DFT results

An N atom (in a molecule with no bond to the surface; bonded to 2 C and Hf; one of 4 alike) of intact adsorbed Hf(NEtMe)4 on OH-terminated α-cristobalite SiO2(101) bearing 4.9 single Si–OH groups per square nanometer (adsorbed at an areal density of 0.61/nm²) was studied in PBEsol ΔSCF on r2SCAN+rVV10 geometries (remark: not checked against measurements; at best metastable, as a reacted form is lower), where its core-level N 1s binding-energy shift (relative to N bonded to 2 C and Hf in gaseous Hf(NEtMe)4) equals 0.21 eV.
Within RPBE, molybdenum cluster containing 5 atoms, supported on cobalt(0001) (most stable of the structures adsorbed flat) is found to have a shortest Mo-Mo distance within the cluster of 2.25 Å, a shortest distance to a surface Co atom of 2.42 Å, a net Bader charge on the cluster of 0.88 e, a net Hirshfeld spin moment on the cluster of 0.3 μB and an adhesion energy against the free cluster frozen in this shape (positive if bound) of 11.37 eV.